First-principles data

PBEsol predicts that a neutral Ti monovacancy (V_{Ti}) in Sr4TaTi3O12 (Im-3m, cubic) (40-atom cell, from the pure elements) has a formation energy of 10.56 eV.
PBEsol predicts that an Ag-for-Sr substitution (Ag_{Sr}) in Sr3Al3Ge2SbO14 (P321, trigonal) (1 in 6) has a ΔE_sub of 8.23 eV.
r²SCAN predicts that a (001)-oriented surface of YNiAl3 (Pnma, orthorhombic) (15.8 Å film) has an E_surf of 1.80 J m-2.
PBEsol predicts that Ba2CaIn2Sb4 (C2/m, monoclinic) has a formation energy per atom of -0.75 eV per atom.
TASK predicts that SrCuF4 (I4/mcm, tetragonal) has a largest on-site spin moment of 0.760 Bohr magnetons.
HSE06 predicts that a (11-20)-oriented surface of KClF2 (R-3m, rhombohedral) (13.0 Å film) has an E_surf of 0.15 J m-2.
r2SCAN+SOC gives neutral antisite Mg on the In sublattice (Mg_{In}) in MgIr2In (Fm-3m, cubic) (32-atom cell, from the pure elements) (remark: doubtful) a formation energy of 0.02 eV.
Measurements on ZnSe (F-43m) find a surface energy of 0.6 J/m² ((110) face, fracture energy, fracture experiments). optB88-vdW predicts that the (11-20) surface of ZnSe (R3m) (4.0 Å film) (remark: doubtful: it includes the strain energy of another functional's geometry) has an E_surf of 0.49 J m-2.
r²SCAN gives neutral antisite Al on the Ti sublattice (Al_{Ti}) in Ti3Al (P63/mmc, hexagonal) (24-atom cell) a calculated E_gap (HOMO-LUMO) of 0.000 eV.
HSE06 predicts that a (010)-oriented surface of HfFeB4 (Cmmm, orthorhombic) (9.0 Å film) has an electron work function of 4.83 eV.
HSE06 predicts that a (10-10)-oriented surface of Li4BaBi2 (R-3m, rhombohedral) (5.6 Å film) (remark: doubtful: the cells may differ in a second way, such as a distortion that only some of them made, so their differences needn't come from the stated change) has an IP of 3.30 eV.
r²SCAN gives LaTlSe2 (R-3m, rhombohedral) a lattice constant a of 4.415 angstrom and a c-axis length of 23.01 angstrom.
HSE06 predicts that a (110)-oriented surface of Ti2TaMo3 (P4mm, tetragonal) (6.7 Å film) has a calculated band gap of 0.00 eV.
MACE-MPA-0 (machine-learned potential) predicts that a Pb-for-Al substitution (Pb_{Al}) in NiAs-type AlAs (1 in 18) has a ΔE_sub of 1.55 eV.
HSE06 predicts that Pt4NiCo5 (Cmmm) has a total magnetic moment per atom of 1.35 μB/atom.
HSE06 gives ScAlAs2S8 (P-4) a mass per unit volume of 2.516 g/cc, a mean nearest-neighbour distance of 2.205 angstrom, a mean bond length at the Sc site for 4-fold coordination of 2.459 angstrom and a mean bond length at the Al site for 4-fold coordination of 2.278 angstrom.